Simulation summary

Measurements on CuLa2O4 (Cmce) find a linear thermal expansion coefficient of 13.8 10⁻⁶/K (293 to 1273 K, mean value). Within a learned potential, quasi-harmonic to first order, on a structure that the potential relaxed and DFT didn't, T′-CuLa₂O₄ (space group I4/mmm) is found to have a thermal expansion along c at 300 K by a learned potential of 12.2 10⁻⁶/K.